When an O atom (bonded to 2 In and 1 Zn; 3.59 Å from the defect) at interstitial H (charge -1; as a hydroxyl; nearest metals In at 2.4 Å, In at 2.5 Å, Zn at 2.6 Å, Zn at 2.8 Å and Ga at 3.1 Å) in amorphous InGaZnO4 with a low mass density of 5.24 g cm⁻³ is calculated with r2SCAN meta-GGA (remark: such values missed their lab check; a learned potential made the glass; metals trap two of the electrons, and in HSE06 such forms are almost never as stable as charge +1; includes a lasting rearrangement of the glass), the oxygen-17 quadrupolar coupling C_Q is 5.95 MHz and the electric field gradient asymmetry parameter is 0.07.